1. hexagonal lanthanum oxide, substitutional aluminum on the lanthanum site (Al_{La}), q = 0: r²SCAN (remark: such values missed their lab check, which had only other elements) mean initial-state La 3d binding energy shift of 3 atoms at 3.3 Å from the defect centre, relative to the pristine crystal 0.02 eV, mean initial-state La 3d binding energy shift of 6 atoms at 3.9 Å from the defect centre, relative to the pristine crystal 0.12 eV